Computed values

r2SCAN+rVV10 run on triclinic AsO2 (space group P-1, #2) finished: average on-site harmonic force constant for arsenic = 500 N/m, average on-site harmonic force constant for oxygen = 270 N/m
r2SCAN run on tetragonal AgGa3As2Se2 (space group P-4m2, #115) finished: average on-site harmonic force constant for silver = 49 N/m, average on-site harmonic force constant for gallium = 148 N/m, average on-site harmonic force constant for arsenic = 185 N/m, average on-site harmonic force constant for selenium = 122 N/m
r2SCAN run on La2MnN3 (space group Immm) finished: average on-site harmonic force constant for lanthanum = 168 N/m, average on-site harmonic force constant for manganese = 206 N/m, average on-site harmonic force constant for nitrogen = 134 N/m
r2SCAN run on Cs2AuH5 (space group I4mm) finished: average on-site harmonic force constant for cesium = 23 N/m, average on-site harmonic force constant for gold = 359 N/m, average on-site harmonic force constant for hydrogen = 79 N/m